r2SCAN+rVV10 with HSE06 band edges run on trigonal MgBr2 (0001) on monoclinic Bi2Se3O10 (110) (remark: this method missed its lab check) finished: valence offset (film less substrate) = 0.05 eV, conduction offset (film less substrate) = 1.06 eV